Crystal	Space group	Case	Theory	Remark	Result	measured
calcium zirconium oxide	-	(010)-oriented film, ca. 10 Å thick, in the ordered crystal's own setting, outermost Ca sites occupied by Mg	DFT-HSE06	-	IP 6.09 eV	-
Ba3CaAu	Pm-3m	neutral Ba interstitial, 35-atom cell, from the pure elements	MS-B86bl	doubtful: it includes the strain energy of another functional's geometry	formation energy -0.01 eV	-
Cu2CrSe4	I-42m	sheet, 1 layer	DFT (LDA)	doubtful: the gap is so narrow that the bands may be crossed or inverted	computed minimum direct band gap 0.553 eV	-
In<sub>2</sub>Pd	I4/mcm	-	DFT-HSE06	doubtful	D(E) averaged from about 0.2 eV below to about 0.2 eV above E<sub>F</sub> 0.301 states/eV per atom	-
beta-zinc molybdate	-	selenium at the zinc position (Se<sub>Zn</sub>), sublattice concentration 1/4	DFT (LDA)	doubtful	computed max. energy gap near E<sub>F</sub> 2.046 eV	undoped ZnMoO4 (wolframite, P2/c): band gap 3.22 eV
KSbSr	P6<sub>3</sub>/mmc	-	MACE-MPA-0 (machine-learned potential)	-	bulk modulus K 23 GPa	-
ordered TiNiGe<sub>0.75</sub>Si<sub>1.25</sub>	Pm	cobalt at the nickel position (Co<sub>Ni</sub>) (site 1 of 4), sublattice concentration 1/8	DFT-r2SCAN	-	energy of substitution 0.27 eV	-
Mg3Zr2Ga3	Pmmm	Ag substituting for Mg (site 1 of 3), 1 in 12	DFT-r2SCAN	-	D(E) averaged from about 0.4 eV below to about 0.4 eV above E<sub>F</sub> 0.326 states/eV per atom	-
AlCuMg<sub>3</sub>PtY<sub>3</sub>	P3	neutral aluminum on the magnesium site (Al<sub>Mg</sub>), 27-atom host supercell, chemical potentials taken from the elemental phases	DFT-r2SCAN	-	formation energy -0.69 eV	-
Cd<sub>3</sub>S<sub>2</sub>SeSnTe	Pmm2	-	DFT-r2SCAN	-	cell volume per atom 23.9 A^3/atom	-
AgP2F12	P-1	-	vdW-DF3-opt2	doubtful: the average over energy may be far from the value at the Fermi level itself, and can even change the other way	D(E) averaged from about 0.4 eV below to about 0.4 eV above E<sub>F</sub> 0.211 states/eV per atom	-
O<sub>6</sub>Pt<sub>2</sub>RhZn	Cmmm	palladium at the platinum position (Pd<sub>Pt</sub>), sublattice concentration 1/6	vdW-DF-cx	doubtful: it includes the strain energy of another functional's geometry	energy of substitution 0.25 eV	-